Computed values

Within PBE0@PBE, Zr7As4O8 (P-1) is found to have a theoretical band gap of 1.63 eV. spinel GeNi2O4 ((001) biaxial strain, ε = +1.5%) was studied in LDA, where its magnetic moment equals 0.57 μB per atom. Within PBE, K2SnCl6 (P21/c) is found to have a theoretical band gap of 2.90 eV. Within PBE+U, K5MnO4 (Pmn21, No. 31) is found to have a formation energy of -1.57 eV per atom. Sb2Se2Te (R-3m, No. 166) was studied in SevenNet-0 (machine-learned potential) (remark: doubtful: it includes the strain energy of another functional's geometry), where its formation energy equals -0.20 eV per atom. cubic perovskite CdF3K was studied in GW (G0W0@PBE), where its theoretical smallest direct gap equals 8.075 eV. Within PBE, AsCrP4 (Pna21, No. 33) is found to have a volume of 16.3 Å³ per atom. A 2D sheet of Ga2Se2Te was studied in LDA, where its work function equals 5.51 eV. Within PET-OMat-S (machine-learned potential), arsenopyrite-type CoSb2 is found to have a formation energy of -0.16 eV per atom. Experimentally, it has a formation enthalpy of -13 kcal/mol, or -0.188 eV/atom (single crystal, 298 K). Within PBE, Mo3Cr3Ga2 (R32) is found to have a volume of 13.9 Å³ per atom. Within r²SCAN, a 2D sheet of BiSc5Se2Te7 is found to have an electron effective mass of 0.60 electron masses. Within r²SCAN, MgNi4O6 (Cmcm, No. 63) is found to have a largest spin moment on one atom of 1.410 μB.